As$_4$Ba$_2$HfRh$_2$Ti in C222, No. 21, at the lattice parameters of Ba$_2$HfTiRh$_2$P$_4$
functional: DFT (PBEsol)
N(E) within ~0.2 eV of E$_F$: 0.419 states/eV per atom

WMo$_5$N$_3$ (tungsten molybdenum nitride) in P3m1, No. 156
functional: r²SCAN+SOC
N(E) within ~0.2 eV of E$_F$: 0.523 states/eV per atom